Simulation summary

Formula & Space group & Case & Functional & Remark & Result & measured \\
\hline
Zn$_2$PdMg$_4$ & R$\bar{3}$m & keeping the Mg$_4$PdAu$_2$ lattice & BEEF-vdW & - & electronic density of states near the Fermi level (within about 0.2 eV) 0.331 states/eV per atom & - \\
RbKSc$_2$Sb$_2$O & I4mm & - & DFT (r2SCAN) & - & heat of formation -1.55 eV/atom & - \\
ordered InP$_{0.6}$Sb$_{0.4}$ & Imm2 & under biaxial strain of +3% in the (001) plane & hybrid DFT (HSE06) & - & theoretical direct band gap 0.304 eV & - \\
carbon dioxide (CO$_2$) & Pnma & under an applied pressure of 1 GPa & DFT (LDA) & - & hole effective mass (harmonic mean over directions) 3.744 m0 & - \\
RhTa$_2$Te$_6$ & C2/m & - & r2SCAN+rVV10 & - & heat of formation -0.39 eV/atom & - \\
gold trichloride (AuCl$_3$) & P2$_1$/c & uniaxial [100] strain of -1.5%, laterally clamped & rev-vdW-DF2 & - & E(ε) − E(0) 0.449 meV atom⁻¹; σ (uniaxial, tension positive) -0.330 GPa & - \\
wurtzite cadmium telluride & - & under biaxial strain of -1.6% in the (10$\bar{1}$0) plane & DFT (r2SCAN) & - & hole effective mass (harmonic mean over directions) 0.259 m0; E(ε) − E(0) 3.761 meV atom⁻¹; average in-plane stress (σ$_{xx}$ + σ$_{yy}$)/2 (tensile > 0) -0.984 GPa & unstrained CdTe (zincblende, F-43m): hole mass = 0.66 m_e (77 K) \\
ZrCaSeO$_6$ & P312 & - & DD-r2SCANH & - & theoretical band-gap energy 4.81 eV & - \\
Al$_2$In$_2$STe$_3$ & P3m1 & under biaxial strain of +1% in the (0001) plane & r2SCAN+D3(BJ) & - & electron band mass 0.19 m0 & - \\
MnSe & P63/mmc & - & WC & not the ground state & electronic density of states near the Fermi level (within about 0.2 eV) 0.805 states/eV per atom; mean carrier speed at the Fermi energy 3.841 10⁵ m/s; spin polarization ratio near the Fermi energy -8.25 %; maximum atom-resolved spin moment 3.628 μB & - \\
cobalt monosulfide (CoS) & P6$_3$/mmc & - & DFT-PBEsol & - & heat of formation -0.25 eV/atom & CoS (α): formation enthalpy = -19.3 kcal/mol (298 K, precipitated) \\
C6H14N2Te10 & P-1 & -2.4% uniaxial strain along [100], other dimensions held & HSE06+D3(BJ) & - & theoretical direct band gap 1.517 eV & - \\
La2NiSnO6 & P4/mmm & - & DFT (r2SCAN) & - & net magnetic moment μ 0.20 μB per atom & - \\
Co$_2$Rh$_3$ & R$\bar{3}$m & - & MACE-MPA-0 (machine-learned potential) & - & mean atomic volume 13.2 Å³/atom & - \\
NaHCl$_2$ & Pnnm & - & DFT (r2SCAN) & - & electron band mass 0.42 m0 & - \\
ErCoC & P42/mmc & +0.8% uniaxial strain along [100] & DFT-PBEsol & - & c-axis lattice parameter 6.655 angstrom; mass density 9.210 g/cc; mean NN distance 2.012 angstrom; shortest C–neighbor distance in the first coordination shell 1.789 angstrom; distance from carbon to the furthest atom in its first coordination sphere 1.804 angstrom; mean ε$_{trans}$ -0.180 % & - \\
Zn$_2$AgCu$_3$Si$_2$Se$_8$ & C2 & - & MS-PBEl & - & theoretical direct band gap 0.656 eV & - \\
AlPtRhRu & F$\bar{4}$3m & keeping the RuCoPtAl lattice & r2SCAN+SOC & - & electronic density of states near the Fermi level (within about 0.2 eV) 1.267 states/eV per atom & - \\
Al$_6$CuNi$_2$Pt$_3$ & Cmmm & - & PET-OMat-S (machine-learned potential) & - & heat of formation -0.73 eV/atom & - \\
Al$_3$PdAg$_2$ & P3m1 & - & EAM (force field) & doubtful: it relaxed to a cell whose proportions differ from the given one's by over 8% & elastic stiffness coefficient c$_{44}$ 22.39 GPa; Poisson's ratio (Voigt–Reuss–Hill average) 0.367; speed of sound (longitudinal, polycrystalline) 4.800 km s⁻¹; v$_t$ (polycrystal) 2.200 km s⁻¹; θ$_D$ from elastic constants 289.9 K & - \\
V$_2$KS$_2$O & P4/mmm & - & MACE-MPA-0 (machine-learned potential) & - & mean atomic volume 18.9 Å³/atom & - \\
cobalt phosphosulfide (CoPS) & P2$_1$/c & - & mBJ & - & theoretical direct band gap 1.363 eV & - \\
PdLi4 & Immm & - & DFT (r2SCAN) & - & θ$_D$ from elastic constants 272.6 K & - \\
HfAl$_2$MnO$_6$ & R3 & - & MACE-MPA-0 (machine-learned potential) & not the ground state & wavenumber of the lowest-lying optical phonon at the Brillouin zone centre (negative if imaginary) 157.2 cm⁻¹ & - \\
In$_2$Ba & P6/mmm & - & PET-OMAD-S (machine-learned potential) & - & bulk modulus B 28 GPa & - \\
manganese trifluoride (MnF$_3$) & Pm$\bar{3}$m & ferromagnetic order & DFT-PBEsol & - & net magnetic moment μ 1.00 μB per atom & - \\
BiCoTi$_3$ & P2$_1$/m & - & DFT (r2SCAN) & - & theoretical band-gap energy 0.00 eV & - \\
In$_3$Sc$_4$N$_7$ & I4/mmm & I4/mmm chemical order, 19% hetero-pairs & hybrid DFT (HSE06) & - & mean atomic volume 11.9 Å³/atom & - \\
Pt$_6$FeW & P4/mmm & - & DFT-PBEsol & - & net magnetic moment μ 0.00 μB per atom & - \\
rock-salt BaO & Fm-3m & - & AM05 & - & Poisson's ratio (Voigt–Reuss–Hill average) 0.269; speed of sound (longitudinal, polycrystalline) 4.635 km s⁻¹; v$_t$ (polycrystal) 2.608 km s⁻¹; θ$_D$ from elastic constants 312.2 K & Poisson's ratio = 0.282 (rock salt, 280 K, adiabatic, Hill average of single-crystal constants, ultrasonic pulse), longitudinal speed of sound = 4.528 km/s (rock salt, 296 K, adiabatic, Hill average of single-crystal constants, ultrasonic pulse), transverse speed of sound = 2.436 km/s (rock salt, single crystal, 298 K, Hill average from single-crystal constants, ultrasonic pulse), Debye temperature = 297 K (rock salt, 296 K, from elastic constants, Hill average of single-crystal constants) \\
Cu2CaGeSe4 & I-42m & - & DFT (r2SCAN) & - & theoretical direct band gap 1.040 eV & - \\
α-WLa$_2$O$_6$ & - & under biaxial strain of -0.75% in the (001) plane & HISS & - & theoretical band-gap energy 5.09 eV & - \\